First-principles data

reaction Si(CH3)(N(CH3)2)* → SiN(CH3)2* + CH3* on Mo(110)
functional: rev-vdW-DF2
C-Si distance in the transition state (breaking bond): 2.23 Å
magnitude of the transition state's imaginary frequency (rigid slab): 184 cm-1
net Bader charge on the adsorbate in the transition state: -0.43 e
zero-point correction to the forward barrier: -0.08 eV

wurtzite-type Al0.75Sc0.25N with gadolinium substituted on 4.17% of the cation sites, cell and ions relaxed to zero stress, one Al34Sc12Gd2N48 SQS cell, single ferroelectric domain
functional: HSE06 hybrid DFT
remark: not checked against measurements
piezoelectric constant e33: 2.21 C/m²
piezoelectric constant e31: -0.70 C/m²
piezoelectric constant e15: -0.29 C/m²
piezoelectric constant e31,f of a clamped film: -1.87 C/m²

gas-phase reaction GeMe3Et → GeHMe3 + C2H4
functional: PBE0-D3(BJ)
remark: not checked against measurements
activation enthalpy at 298 K (one step): 385.4 kJ/mol
activation entropy at 298 K and 1 bar (one step): -7 J/(mol K)

amorphous InGaZnO4 of low density (5.53 g/cm³), O atom (bonded to 3 In and 1 Zn; 3.06 Å from the defect) at an O vacancy holding one H (charge -1; as H on metal; the missing O was bonded to 1 In, 1 Ga and 1 Zn; nearest metals Zn at 1.8 Å, In at 2.4 Å, Ga at 2.8 Å, In at 2.9 Å and Zn at 3.0 Å)
functional: r2SCAN meta-GGA
remark: such values missed their lab check; a learned potential made the glass; metals trap two of the electrons, and in HSE06 such forms are almost never as stable as charge +1; includes a lasting rearrangement of the glass
quadrupole coupling C_Q of ¹⁷O: -1.38 MHz
field-gradient asymmetry η: 0.35